DFT results

r2SCAN+rVV10 gives GeSb2Se4 in No. 160 a bulk modulus of 37 GPa.
r2SCAN+rVV10 predicts that AgIn2Se4 in No. 82 has a bulk modulus of 34 GPa.
DFT-r2SCAN predicts that TiTc in No. 221 has a bulk modulus of 217 GPa.
DFT-r2SCAN gives AgScO2 in P63/mmc a bulk modulus of 137 GPa.
DFT-PBEsol gives SrNiSi3 in No. 107 a bulk modulus of 100 GPa.
DFT-r2SCAN predicts that Pr4CoNi in No. 26 has a bulk modulus of 46 GPa.
DFT-r2SCAN gives CaPt6P2 in Pa-3 a bulk modulus of 188 GPa.
DFT-r2SCAN predicts that CaMgAl in No. 63 has a bulk modulus of 43 GPa.